| crystal | space group | system | lab value | theory | remark | result |
|---|---|---|---|---|---|---|
| AgSrBaSb | F-43m | neutral Ag antisite on the Sr site (AgSr), vs. pure elements, 32 atoms/cell | - | GGA-PBEsol | - | formation energy 2.25 eV |
| Ir2WTi3 | - | (110) slab, film thickness ~9 Å, {110}-oriented with respect to the parent cubic axes, Rh in place of the outermost Ir | - | OFR2 | - | average DOS within approximately ±0.2 eV of the Fermi level 0.928 states/eV per atom |
| β-TaNO | P21/c | Cu substituting for Ta, 1 in 8 | undoped TaNO (P21/c): band gap 2.5 eV | N12 | - | theoretical width of the largest electronic gap close to EF 0.958 eV; theoretical electronic gap between occupied and empty levels 0.103 eV |
| AuBa2N2 | P-1 | neutral Ba vacancy defect (VBa), vs. pure elements, 30 atoms/cell | - | rev-vdW-DF2 | doubtful: it includes the strain energy of another functional's geometry | formation energy 3.05 eV |
| HgTeCl | P-1 | - | - | PET-OMAD-S+D3(BJ) (machine-learned potential) | - | Hill shear modulus 9.59 GPa; VRH-averaged elastic modulus E 26.13 GPa; Poisson's ratio (Voigt–Reuss–Hill average) 0.362 |
| Sn4Co3 (0001) surface | R-3m | t_film = 8.8 Å | - | PET-OMat-S (machine-learned potential) | - | surface energy σ 0.63 J/m² |
| La5Ca3Se8 | R-3m | neutral La vacancy defect (VLa) (site 3 of 3), vs. pure elements, 32 atoms/cell | - | HSE | doubtful: it includes the strain energy of another functional's geometry | formation energy 1.58 eV |
| CoI2O6 | P2_1 | P replacing O (PO) (site 1 of 6), on 1 of 24 sublattice sites | - | GGA-PBEsol | - | theoretical electronic gap between occupied and empty levels 0.000 eV |
| Cd6SSe3Te2 | Pm | Sb replacing Te (SbTe) (site 1 of 2), on 1 of 8 sublattice sites | - | BEEF-vdW | doubtful | net spin magnetization integrated over the cell 0.026 μB; largest on-site spin moment 0.002 μB |
| Co4Zn | I4/m | (100) surface, 8.3 Å film | - | GGA-PBEsol | - | magnetic moment 1.25 μ_B/atom |
| In2Ti6O (111) surface | Fm-3m | t_film = 14.3 Å | - | r²SCAN | - | surface energy σ 2.06 J/m² |
| CaGe2O5 | Pbam | Br replacing O (BrO) (site 1 of 4), on 1 of 20 sublattice sites | - | GGA-PBEsol | - | theoretical width of the largest electronic gap close to EF 1.858 eV; theoretical electronic gap between occupied and empty levels 0.000 eV |
| Bi2AlGa | R3m | neutral interstitial H (H_i), 28-site supercell | - | WC | - | average DOS within approximately ±0.4 eV of the Fermi level 0.122 states/eV per atom |
| Co3IrNb2 (10-10) surface | P6_3/mmc | t_film = 12.3 Å | - | HSE12s | doubtful: the cells may be in different spin or electronic states, so their differences needn't come from the stated change | workfunction 4.06 eV |
| Ga3In4As4Sb3 | Cm | neutral As interstitial (As_i), vs. pure elements, 42 atoms/cell | - | r2SCAN+rVV10 | doubtful: the cell, or its vacuum, may be too small for this result | formation energy 2.48 eV |
| In4NP3 | Amm2 | O replacing N (ON), on 1 of 4 sublattice sites | - | GGA-PBEsol | - | theoretical electronic gap between occupied and empty levels 0.000 eV |
| 3C-silver | - | Lu substitutional (LuAg), on 1 of 27 sublattice sites | - | GGA-PBEsol | - | average DOS within approximately ±0.4 eV of the Fermi level 0.305 states/eV per atom |
| BiSbTe3 | R3m | - | - | DFT-LDA | - | theoretical energy gap 0.21 eV |
| Co2Zr2Sc3 (001) surface | C2/m | t_film = 7.4 Å | - | BEEF-vdW | doubtful: it includes the strain energy of another functional's geometry | surface energy σ 1.50 J/m² |
| Nb5S2 | I4/mmm | neutral O interstitial, 35-atom cell, Nb-rich | - | HSE | doubtful: it includes the strain energy of another functional's geometry | formation energy -2.85 eV |
| inverse trirutile WCr2O6 (100) surface | P4_2/mnm | t_film = 6.8 Å | - | r²SCAN | not the ground state | theoretical energy gap 0.28 eV |
| Nb3Ba2CsO10 | P4/mmm | neutral Ba vacancy defect (VBa), 32-site supercell | - | r²SCAN | - | net spin magnetization integrated over the cell 1.996 μB; largest on-site spin moment 0.474 μB |
| Zr6GeSb2 | P-62m | - | - | PET-OMAD-S (machine-learned potential) | without LO-TO splitting | highest-frequency Γ mode without LO–TO splitting 276 cm-1 |
| IrRu (10-10) surface | P-3m1 | t_film = 4.7 Å | - | PET-OMat-S (machine-learned potential) | - | surface energy σ 2.64 J/m² |
| cubic STO | - | C replacing O (CO), on 1 of 24 sublattice sites | - | r²SCAN | doubtful | largest on-site spin moment 1.031 μB |
| ZnPtBa | P6_3/mmc | Al replacing Zn (AlZn), 25% Al doping | - | r²SCAN | - | lattice parameter a 4.412 Å; lattice parameter c 18.77 Å; doped-site bond distance d_avg, averaged over the 3 nearest neighbours 2.548 Å; change in average atomic volume 1.161 % |
| V2Ni3 | Cmcm | (100) surface, 6.3 Å film | - | r²SCAN | - | magnetic moment 0.84 μ_B/atom |
| Ru2WV3 (010) surface | Cmmm | t_film = 12.7 Å | - | GGA-PBEsol | - | average DOS within approximately ±0.2 eV of the Fermi level 0.856 states/eV per atom |
| ZnNiPd2Sc4 | R-3m | - | - | HSE | doubtful: it includes the strain energy of another functional's geometry | heat of formation -0.74 eV per atom |
| Au5Nb | P2/m | - | - | PBEsol+DMFT | - | largest persistent d-electron local moment in the paramagnet 0.640 μB; largest unscreened (instantaneous) d-shell local moment 1.902 μB; quasiparticle mass renormalization 1.338 |
| GaIn3ScN5 | R3m | neutral N vacancy defect (VN) (next to 3 In and 1 Sc), vs. pure elements, 30 atoms/cell | - | PET-OMat-S (machine-learned potential) | - | formation energy 1.11 eV |
| RhIrSr6 | Amm2 | - | - | r2SCAN+D3(BJ) | - | average DOS within approximately ±0.4 eV of the Fermi level 0.569 states/eV per atom |